* a shorted capacitor of polar (Pca21) Hf0.5Zr0.5O2 (001) between Mo(110) electrodes, 8 cation planes thick, ordered alloy, bcc Mo strained to fit the film, single domain, polarization counted from cubic fluorite, with Ge in place of all the outermost cations at its top interface, polarized toward the top interface, planes counted from the interface that the polarization points away from: r²SCAN+rVV10 (remark: not checked against measurements; an interface reacted) mean cation Bader charge in cation plane 7 2.67 e, mean cation Bader charge in cation plane 8 1.45 e
* shorted metal/AlN/metal structure ((0001)-oriented wurtzite film, Ru(0001) electrodes), 8 cation planes thick, hcp Ru strained to fit the film, abrupt single-domain model, with 1/3 H added for each outermost cation at its top interface, polarized away from the top interface, planes counted from the interface that the polarization points away from: r²SCAN+rVV10 (remark: not checked against measurements) mean cation Bader charge in cation plane 7 2.40 e, mean cation Bader charge in cation plane 8 2.28 e
* a shorted capacitor of polar (Pca21) Hf0.5Zr0.5O2 (001) between Ti-ended TiN(111) electrodes, 8 cation planes thick, ordered alloy, rock-salt TiN strained to fit the film, abrupt single-domain model, polarization counted from cubic fluorite, with Mo in place of the metal of the electrode's first plane at its top interface, polarized away from the top interface, planes counted from the interface that the polarization points away from: r²SCAN+rVV10 (remark: not checked against measurements; the film became distorted at an interface) mean cation Bader charge in cation plane 7 2.54 e, mean cation Bader charge in cation plane 8 1.97 e